- tetragonal (P42/nmc) Hf0.5Zr0.5O2, clamped to the polar phase's (101) plane at -3% biaxial strain, in its own lowest orientation, one quasi-random Hf16Zr16O64 cell: r²SCAN+rVV10 mean atomic charge of Hf from Bader analysis 2.73 e, mean atomic charge of Zr from Bader analysis 2.69 e, mean atomic charge of O from Bader analysis -1.36 e
- orthorhombic Pca2₁ HfO2, (011) growth plane, +2% biaxial strain: r²SCAN+rVV10 mean atomic charge of Hf from Bader analysis 2.73 e, mean atomic charge of O from Bader analysis -1.37 e